crystal & case & method & remark & result \\
\hline
amorphous InGaZnO4 (cooled at 3 K/ps) & O atom (bonded to 1 In, 2 Ga and 1 Zn; 3.70 Å from the defect) at an O vacancy (charge +2; the missing O was bonded to 3 In; nearest metals In at 1.9 Å, In at 2.3 Å, In at 2.3 Å, Ga at 3.0 Å and Ga at 3.5 Å) & r²SCAN & such values missed their lab check; a learned potential made the glass & ¹⁷O quadrupolar coupling constant C_Q -1.65 MHz; quadrupole asymmetry parameter η 0.42 \\
bare (0001) face of ruthenium & reaction [C6H13S]* + HfCp(NMe2)3 → NMe2* + [C6H13S]Hf(C5H5)(NMe2)2 (HfCp(NMe2)3 = (cyclopentadienyl)tris(dimethylamido)hafnium) at a full inhibitor layer of hexanethiol (bound by HexSH → C6H13S* + ½ H2; 5.7 per nm²), less one molecule per cell,, in-plane cell area 1.57 nm² & rev-vdW-DF2//r2SCAN+rVV10 & not checked against measurements; from a constrained structure, not a true saddle & ΔE$_{TS}$ (vs. separated reactants) 5.77 eV; reaction barrier from the adsorbed state 6.42 eV \\
α-cristobalite SiO$_2$(101) with a single-silanol surface concentration of 4.9 × 10¹⁴ cm⁻² & reaction O-H* + Si2Cl6 → O-SiCl3* + SiHCl3 (first ligand exchange; SiCl3 = trichlorosilyl), A$_{cell}$ = 1.63 nm² & rev-vdW-DF2//r2SCAN+rVV10 & not checked against measurements & reactant adsorption energy (negative if bound) -0.54 eV; reaction energy after byproduct desorption, relative to the separated reactants -1.16 eV; reaction energy from separated reactants to separated products at the most favorable site found -1.28 eV; ΔE$_{rxn}$ from separated reactants to products still adsorbed on the surface -1.46 eV; desorption energy of the gas-phase product 0.30 eV \\
the reactant complex of the gas-phase insertion ZnCl2 + SiCl2 → Zn(SiCl3)Cl & singlet & ωB97M-V//ωB97X-D3(BJ) & not checked against measurements & relative enthalpy at 298 K (vs. separated reactants) -77.1 kJ mol⁻¹ \\
gaseous AlH2(CF3)⁺ & doublet, rearranged, cation of: dihydrido(trifluoromethyl)aluminium & ωB97X-D3(BJ) & - & zero-point energy 0.717 eV; lowest harmonic vibrational frequency 33 cm⁻¹; highest harmonic vibrational frequency 2140 cm⁻¹ \\
decomposition of adsorbed SiHOH to adsorbed OH and adsorbed SiH on the W(110) surface & - & optB88-vdW//rev-vdW-DF2 & the same calculation in rev-vdW-DF2 missed its lab check & activation energy (E$_a$) relative to the adsorbed reactant state 0.66 eV \\
non-crystalline HfO$_2$ carrying 6.7 OH per nm² of surface & S atom (bonded to H and C, and to Hf of the surface) of intact adsorbed BuSH, 0.84 nm⁻² coverage & PBEsol ΔSCF on r2SCAN+rVV10 geometries & not checked against measurements; one small patch, and a learned potential made the glass & core-level S 2p3/2 binding-energy shift (relative to S bonded to H and C in gaseous BuSH) -0.96 eV \\
4H-SiC & O$_\text{i}$-Al$_\text{Si}$ associate, 4H polytype, charge 0, spin 1/2, on the quasi-cubic site of Si, about Cs symmetry, nucleus: Si with 4 C at 1.87 to 1.89 Å, 4.48 Å from the atom with the most spin, mean of 2 alike & DD-PBE0 on HSE06 geometries & - & Voronoi spin population of the atom 0.008 electrons \\